Computed values

When Tc on Ge's site in rutile GeO2 [P42/mnm] (net spin 2 μB at charge +1 and 3 μB at charge 0) is calculated with HISS (remark: such values missed their lab check), the emission linewidth at 0 K for electron capture by the +1 charge state is 0.66 eV.
We ran LC-ωPBE-D3(BJ)/SMD//B3LYP-D4 on Ge–O bond scission in Ge(OH)3-OGe(OH)3, a molecular model of GeO2, via acidic hydrolysis with H3O⁺ in water (2 additional explicit H₂O, etchant at 1 mol L⁻¹, associative reaction path) (remark: this method missed its lab check; in ωB97M-V/SMD it lies below a neighboring minimum, so is no barrier from that side; probably too high, as the hydronium must stay beside the bond) and found that its ΔG of TS2 vs. separated reactants (H transfer, 25 °C) is 46.3 kJ mol⁻¹ and its ΔG‡ for Ge-O cleavage with H transfer via TS3 measured from the separated reactants at 25 °C is 41.1 kJ mol⁻¹.